## NbMoCo4 (space group R-3m), neutral Co vacancy (site 1 of 3), 36-atom cell, from the pure elements
DFT-HSE06 results
remark: doubtful: it includes the strain energy of another functional's geometry
E_form: 1.53 eV

## Li4 S6 Si1 Sn1 (space group P1, triclinic)
DFT-HSE06 results
average volume per atom: 20.8 Å³/atom

## InGa3AsBiSb2 (space group Fmm2)
PET-OMAD-S (machine-learned potential) results
Voigt–Reuss–Hill shear modulus: 22.28 GPa
Young's modulus (Voigt–Reuss–Hill average): 57.72 GPa
highest Γ-point phonon frequency of the simulation cell: 222.8 cm-1
enthalpy of mixing ΔH_mix from the Pmm2 end members InGa3AsSb3 and InGa3AsBi3: 3.914 meV/atom
ν_H: 0.295
isotropic aggregate V_P: 3.555 km/s

## Ba2 I1 P7 (space group P21/m, monoclinic), neutral P vacancy defect (site 5 of 5), 40 atoms per supercell
DFT-HSE06 results
theoretical largest energy gap near the Fermi level: 1.324 eV
theoretical E_LUMO − E_HOMO: 1.324 eV
total spin magnetic moment of the cell: 1 Bohr magnetons
largest atomic spin magnetic moment: 0.315 Bohr magnetons

## Ba1 Se2 Zn1 (space group P42/m, tetragonal), Ga-for-Zn substitution, sublattice concentration 1/8
DFT-PBEsol results
substitutional energy: 1.33 eV

## Ag4 Al1 Au1 Cu3 (space group Cm, monoclinic)
SG4 results
remark: doubtful: it includes the strain energy of another functional's geometry
enthalpy of mixing ΔH_mix from the Cm end members Ag4Au4Al and Cu4Ag4Al: -6.925 meV/atom

## RhAg2F8 (space group C2/m)
DFT-PBEsol results
E_form: -1.26 eV per atom

## Al3 Nb1 Ni2 (space group P4/mmm, tetragonal)
r2SCAN+rVV10 results
density of states N(E) averaged over approximately E_F ± 0.2 eV: 0.386 states/eV per atom

## Ca1 Co2 Si2, slab model of the (100) surface, thickness of about 10 Å, with substitution of the outermost Co by Pd
DFT-PBEsol results
mean nearest-neighbor separation: 2.417 Å
height difference Δz between the highest and lowest atoms: 8.004 Å
nearest-neighbour distance from a substitution site to the rest of the slab: 2.297 Å

## Au1 V8 (space group I4/mmm, tetragonal)
MACE-MPA-0 (machine-learned potential) results
bulk modulus K: 168 GPa

## stannite CuZn2InS4 (space group I-42m, tetragonal)
HISS results
theoretical minimum direct band gap: 2.579 eV

## B8 Cr1 W1 (space group Pmmm, orthorhombic)
MACE-MPA-0 (machine-learned potential) results
speed of sound (shear waves, polycrystal): 5.702 km/s
elastic-constant Debye temperature T_D: 934.6 K

## Cd3HgS4 (space group P-43m)
DFT-HSE06 results
theoretical largest energy gap near the Fermi level: 1.645 eV
theoretical E_LUMO − E_HOMO: 1.645 eV

## Ir1 Pt2 S6 (space group C2/m, monoclinic), neutral Pt vacancy defect, 27 atoms per supercell
HISS results
density of states N(E) averaged over approximately E_F ± 0.4 eV: 0.237 states/eV per atom

## Bi1 Ir1 Se1 (space group P21/c, monoclinic), (010) slab, 9.5 Å thick film
DFT (LDA) results
remark: doubtful: it includes the strain energy of another functional's geometry
surface energy γ: 1.30 J/m2

## Au2 Cu1 Pd2 (space group C2/m, monoclinic), Cd-for-Pd substitution (next to 7 Au, 3 Cu and 2 Pd), 12.5% Cd-doped
DFT-r2SCAN results
remark: doubtful: the average over energy may be far from the value at the Fermi level itself, and can even change the other way
density of states N(E) averaged over approximately E_F ± 0.4 eV: 0.379 states/eV per atom